| Crystal | Symmetry | Case | Functional | Remark | Result |
|---|---|---|---|---|---|
| BPO4 | I222 | +1.5% uniaxial strain along [100] | LDA | doubtful | hole mass (harmonic mean over directions) 3.422 m_e |
| AlB3N4 | P3m1 | - | PBEsol | - | hole mass (harmonic mean over directions) 0.948 m_e |
| ScYSi2O7 | No. 12 | ordering with C2 symmetry, 67% of pairs unlike | PBE | doubtful | hole mass (harmonic mean over directions) 2.422 m_e |
| ZrSiO4 (zirconium orthosilicate) | No. 65 | under 6 GPa pressure | PW91 | - | hole mass (harmonic mean over directions) 1.716 m_e |
| rock-salt RbBr | Fm-3m | -1% biaxial strain in the (001) plane | PBE+D3(BJ) | - | hole mass (harmonic mean over directions) 1.359 m_e; energy relative to the unstrained cell 1.095 meV/atom; mean in-plane stress, positive in tension -0.433 GPa |
| Hf2ZnMgO6 | No. 146 | - | PBE | doubtful | hole mass (harmonic mean over directions) 2.101 m_e |
| In3AlN4 | Pm | - | PBEsol | - | hole mass (harmonic mean over directions) 0.167 m_e |
| cubic calcium titanium oxide | No. 221 | - | PBEsol | doubtful | hole mass (harmonic mean over directions) 1.126 m_e |
| Y2ScAlO6 | P4/mmm | - | LAK | doubtful | hole mass (harmonic mean over directions) 0.737 m_e |
| hexagonal boron nitride | - | - | SCAN | doubtful | hole mass (harmonic mean over directions) 1.019 m_e |
| Mg2GeSiN4 | Pc | +3.6% uniaxial strain along [100] | PBE | - | hole mass (harmonic mean over directions) 1.786 m_e |
| Al2In2SbAs3 | No. 6 | - | r²SCAN | doubtful | hole mass (harmonic mean over directions) 0.169 m_e |
| PbCsBrCl2 | No. 123 | +1.5% strain applied along the [001] axis | PBEsol | - | hole mass (harmonic mean over directions) 0.169 m_e; energy relative to the unstrained cell 1.191 meV/atom; uniaxial stress, positive in tension 0.726 GPa |
| ZrSi5N8 | No. 82 | -0.75% equibiaxial strain in (001) | GFN1-xTB (tight binding) | doubtful | hole mass (harmonic mean over directions) 3.266 m_e |
| Ga2ScBN4 | No. 6 | - | LAK | - | hole mass (harmonic mean over directions) 0.476 m_e |
| ScGe2SbTe5 | No. 156 | -0.5% equibiaxial strain in (0001) | rev-vdW-DF2 | - | hole mass (harmonic mean over directions) 0.127 m_e; energy relative to the unstrained cell 0.413 meV/atom; mean in-plane stress, positive in tension -0.422 GPa |
| ZnMg3O4 | No. 44 | -1% strain applied along the [100] axis | PBEsol | - | hole mass (harmonic mean over directions) 1.880 m_e; energy relative to the unstrained cell 0.139 meV/atom; uniaxial stress, positive in tension -0.820 GPa |
| MgSnSiGeN4 | No. 8 | -1% equibiaxial strain in (001) | mBJ | doubtful | hole mass (harmonic mean over directions) 0.721 m_e |
| Al3As2Sb | No. 156 | +1% equibiaxial strain in (0001) | PBEsol | doubtful: the gap is so narrow that the bands may be inverted | hole mass (harmonic mean over directions) 0.267 m_e |
| SnCa2GeF8 | No. 99 | same cell size and shape as Sr2SnGeF8 | MS2 | - | hole mass (harmonic mean over directions) 3.662 m_e |
| GeBi3SbTe7 | No. 156 | - | rev-vdW-DF2 | - | hole mass (harmonic mean over directions) 0.080 m_e |
| Bi2InScO6 | No. 146 | - | LDA | - | hole mass (harmonic mean over directions) 2.918 m_e |
| Ta3N5 (tritantalum pentanitride) | No. 44 | (001) in-plane biaxial strain of +3%, no out-of-plane cell relaxation | GLLB-SC | - | hole mass (harmonic mean over directions) 1.204 m_e |
| Hf2PbSrO6 | No. 121 | - | vdW-DF2 | doubtful | hole mass (harmonic mean over directions) 2.012 m_e |